Simulation summary

formula  method  remark  result
O diffusion along the Σ11 (113)[1-10] symmetric tilt grain boundary in fcc Ir  PBEsol  the same calculation in r2SCAN missed its lab check  activation energy for diffusion along [1-10] (including any defect formation energy) 1.60 eV; activation energy for diffusion along [33-2] (including any defect formation energy) 2.37 eV; activation energy in the easiest direction minus the bulk value -1.05 eV; activation energy in the easiest direction minus the bulk value, plus the segregation energy -1.77 eV
Si diffusion along the Σ7 (321)[-111] symmetric tilt grain boundary in bcc Mo  RPBE  the same calculation in r2SCAN missed its lab check  activation energy for diffusion along [-111] (including any defect formation energy) 1.05 eV; activation energy for diffusion along [1-45] (including any defect formation energy) 3.64 eV; activation energy in the easiest direction minus the bulk value -2.74 eV; activation energy in the easiest direction minus the bulk value, plus the segregation energy -3.65 eV
lattice diffusion of F in Cu  r2SCAN  this method missed its lab check  activation energy for diffusion (including any defect formation energy) 1.11 eV
diffusion of Ir through the fcc Rh lattice  r2SCAN  this method missed its lab check  activation energy for diffusion (including any defect formation energy) 4.07 eV